## gaseous PdO2, name: palladium dioxide
ωB97M-V//ωB97X-D3(BJ) results
remark: not checked against measurements; a ground state's spin is unsure; spin-contaminated
vertical ionization energy: 10.09 eV
adiabatic ionization energy: 10.04 eV
adiabatic electron affinity: 2.99 eV
anion vertical detachment energy: 3.00 eV

## gaseous MoF(OH), name: fluoro(hydroxo)molybdenum
ωB97M-V//ωB97X-D3(BJ) results
remark: not checked against measurements
vertical ionization energy: 8.25 eV
adiabatic ionization energy: 7.86 eV
vertical electron affinity: 0.86 eV

## gaseous SiCl2I, name: dichloroiodosilyl radical
r2SCAN-D4//ωB97X-D3(BJ) results
remark: not checked against measurements
vertical ionization energy: 8.69 eV
vertical electron affinity: 1.86 eV
adiabatic electron affinity: 2.85 eV
anion vertical detachment energy: 3.48 eV

## gaseous GaMeBr2, name: dibromo(methyl)gallium
ωB97M-V//ωB97X-D3(BJ) results
vertical ionization energy: 10.38 eV

## gaseous Bi(NMe2)2, name: bis(dimethylamido)bismuth
r2SCAN-D4//ωB97X-D3(BJ) results
remark: not checked against measurements
vertical ionization energy: 6.35 eV
adiabatic ionization energy: 6.06 eV
vertical electron affinity: 0.78 eV
adiabatic electron affinity: 1.19 eV
anion vertical detachment energy: 1.37 eV

## gaseous InCl2(NC4H8), name: dichloro(pyrrolidino)indium
B2GP-PLYP-D3(BJ)//ωB97X-D3(BJ) results
remark: not checked against measurements
vertical ionization energy: 8.52 eV
vertical electron affinity: 0.47 eV
adiabatic electron affinity: 1.81 eV
anion vertical detachment energy: 2.59 eV

## gaseous GeMe2(OMe), name: methoxodimethylgermanium
B2GP-PLYP-D3(BJ)//ωB97X-D3(BJ) results
remark: not checked against measurements
vertical ionization energy: 7.38 eV
adiabatic ionization energy: 6.26 eV
vertical electron affinity: 0.75 eV
adiabatic electron affinity: 1.48 eV
anion vertical detachment energy: 2.02 eV

## gaseous Ta(NEt)Br3, name: tribromo(ethylimido)tantalum
PBE0-D3(BJ)//ωB97X-D3(BJ) results
remark: not checked against measurements
vertical ionization energy: 9.30 eV
adiabatic ionization energy: 8.87 eV
vertical electron affinity: 1.00 eV
adiabatic electron affinity: 1.31 eV
anion vertical detachment energy: 1.78 eV

## gaseous SiCl2(CO), name: carbonyldichlorosilicon
r2SCAN-D4//ωB97X-D3(BJ) results
remark: not checked against measurements
vertical ionization energy: 9.29 eV
adiabatic ionization energy: 8.28 eV
vertical electron affinity: 0.68 eV
adiabatic electron affinity: 1.75 eV
anion vertical detachment energy: 1.97 eV

## gaseous [AlBr3]2, name: aluminium tribromide dimer
CCSD(T)//ωB97X-D3(BJ) results
vertical ionization energy: 10.82 eV
adiabatic ionization energy: 9.78 eV

## gaseous BHI, name: hydridoiodoboron
CCSD(T)//ωB97X-D3(BJ) results
remark: not checked against measurements
vertical ionization energy: 8.14 eV
vertical electron affinity: 0.51 eV
adiabatic electron affinity: 1.21 eV
anion vertical detachment energy: 1.89 eV

## gaseous ZnCl2(CO), name: carbonyldichlorozinc
PBE0-D3(BJ)//ωB97X-D3(BJ) results
remark: not checked against measurements
vertical ionization energy: 10.87 eV
adiabatic ionization energy: 10.43 eV
vertical electron affinity: 0.32 eV
adiabatic electron affinity: 1.56 eV
anion vertical detachment energy: 2.48 eV

## gaseous MoH6, name: molybdenum hexahydride
r2SCAN-D4//ωB97X-D3(BJ) results
remark: not checked against measurements
vertical ionization energy: 10.54 eV
adiabatic ionization energy (the cation is rearranged): 7.84 eV
vertical electron affinity: 0.76 eV
adiabatic electron affinity: 1.46 eV
anion vertical detachment energy: 2.59 eV

## gaseous AlMe(NCO), name: (isocyanato)(methyl)aluminium
CCSD(T)//ωB97X-D3(BJ) results
remark: not checked against measurements
vertical ionization energy: 7.72 eV
adiabatic ionization energy: 6.84 eV
vertical electron affinity: 1.26 eV
adiabatic electron affinity: 1.66 eV
anion vertical detachment energy: 1.99 eV

## gaseous WCl5(PMe3), name: pentachloro(trimethylphosphine)tungsten
PBE0-D3(BJ)//ωB97X-D3(BJ) results
remark: not checked against measurements
vertical ionization energy: 7.84 eV
adiabatic ionization energy: 7.66 eV
vertical electron affinity: 2.74 eV
adiabatic electron affinity: 3.03 eV
anion vertical detachment energy: 3.29 eV

## gaseous HfCp2Me, name: bis(cyclopentadienyl)(methyl)hafnium
r2SCAN-D4//ωB97X-D3(BJ) results
remark: not checked against measurements
vertical ionization energy: 5.74 eV
adiabatic ionization energy: 5.69 eV

## gaseous Mg(tBu)Cl, name: (tert-butyl)chloromagnesium
PBE0-D3(BJ)//ωB97X-D3(BJ) results
remark: not checked against measurements
vertical ionization energy: 8.26 eV
adiabatic ionization energy: 7.49 eV
vertical electron affinity: 0.17 eV
adiabatic electron affinity: 0.79 eV
anion vertical detachment energy: 1.33 eV

## gaseous AlH2(vinyl), name: dihydrido(vinyl)aluminium
r2SCAN-D4//ωB97X-D3(BJ) results
remark: not checked against measurements
vertical ionization energy: 10.06 eV
adiabatic ionization energy: 9.12 eV
adiabatic electron affinity: 0.53 eV
anion vertical detachment energy: 1.08 eV

## gaseous Hf(tBu)Cl3, name: (tert-butyl)trichlorohafnium
ωB97M-V//ωB97X-D3(BJ) results
remark: not checked against measurements
vertical ionization energy: 9.00 eV
adiabatic ionization energy: 8.21 eV
vertical electron affinity: 0.22 eV
adiabatic electron affinity: 0.77 eV
anion vertical detachment energy: 1.78 eV

## gaseous ZrS, name: zirconium monosulfide
CCSD(T)//ωB97X-D3(BJ) results
remark: not checked against measurements; a ground state's spin is unsure; not a one-electron transition, so may not be a spectrum's first strong band
vertical ionization energy: 6.93 eV

## gaseous GeCl(OH)2, name: chlorodihydroxogermanium
PBE0-D3(BJ)//ωB97X-D3(BJ) results
remark: not checked against measurements
vertical ionization energy: 9.22 eV
adiabatic ionization energy: 8.02 eV
vertical electron affinity: 1.95 eV
adiabatic electron affinity: 2.95 eV
anion vertical detachment energy: 3.81 eV

## gaseous tBuI, name: tert-butyl iodide
CCSD(T)//ωB97X-D3(BJ) results
vertical ionization energy: 9.02 eV
adiabatic ionization energy: 8.87 eV

## gaseous Zr(MeCp)2Me, name: methylbis(methylcyclopentadienyl)zirconium
PBE0-D3(BJ)//ωB97X-D3(BJ) results
remark: not checked against measurements
vertical ionization energy: 5.55 eV
adiabatic ionization energy: 5.54 eV
vertical electron affinity: 0.00 eV

## gaseous In(EtCp)Me2, name: (ethylcyclopentadienyl)dimethylindium
r2SCAN-D4//ωB97X-D3(BJ) results
remark: not checked against measurements
vertical ionization energy: 7.54 eV
adiabatic ionization energy (the cation is rearranged): 6.98 eV
adiabatic electron affinity (the anion is rearranged): 0.64 eV
anion vertical detachment energy (the anion is rearranged): 1.47 eV